First-principles data

Task: estimate the r²SCAN molecular dynamics result for the recoil ejection of SiF(OH) from the surface of α-cristobalite SiO2(101) with 4.9 F per nm², then modified (added HF: 0.6 per nm²) (kick along the outward normal to the group SiF(OH) as a whole, which has 2 Si-O bonds to the surface and whose Si lies 1.47 Å below the highest atom, 1.63 nm² cell at 0 K, one trajectory after a recoil of 17.18 eV, the departing fragment being the kicked atoms with any ligands that hung on them, less any that have broken away).
Answer: M_frag (atomic spheres) at 7.5 fs 0.00 μ_B, M_frag (atomic spheres) at 16.77 fs 0.00 μ_B, M_frag (atomic spheres) at 26.88 fs 0.00 μ_B, M_frag (atomic spheres) at 44.05 fs 0.00 μ_B and M_frag (atomic spheres) at 74.57 fs 0.00 μ_B

Q: What does DD-r²SCAN give for a complex of a substitutional Nb impurity at the Hf site and a substitutional Si impurity at the Hf site in monoclinic hafnium oxide (P2_1/c) (global-minimum configuration found for each charge state) (remark: the supercell may bias an open shell's anisotropy; not checked against measurements)?
A: The strain derivative of the formation energy in charge state 0 under tensile biaxial strain in the (001) plane is 122 meV/% and the strain derivative of the defect formation energy under uniaxial tension along [100], charge state 0 is -47 meV/%.

Task: estimate the PBEsol on HSE06 geometries result for a complex of a substitutional Li impurity at the Zn site and a substitutional W impurity at the In site in InGaZnO4 (IGZO) (P2/m) (Ga and Zn ordered in rows, charge 0, spin 1, on the In site with 6 O at a mean 2.19 Å, about C1 symmetry, nucleus: In with 6 O at 2.14 to 2.24 Å, 3.35 Å from the atom with the most spin) (remark: sensitive to the k-mesh; the isotropic part lacks core polarization).
Answer: ¹¹⁵In isotropic hyperfine constant 413 MHz and anisotropic ¹¹⁵In hyperfine interaction constant b (A∥ = a + 2b) 2.35 MHz

Task: estimate the HSE result for a complex of a substitutional N impurity at the As site and a substitutional Si impurity at the Ga site in zinc-blende gallium arsenide (F-43m) (charge 0, spin 1/2, about Cs symmetry, nucleus: Ga with 4 As at 2.44 to 2.51 Å, 4.3 Å from the atom with the most spin, mean of 2 alike) (remark: this charge is never the stable one; probably depends on the cell's size; rough, as it's sensitive to the k-mesh; the isotropic part lacks core polarization).
Answer: gallium-69 contact hyperfine constant 216 MHz and axial hyperfine coupling constant b of ⁶⁹Ga (with A∥ = a + 2b) 4.57 MHz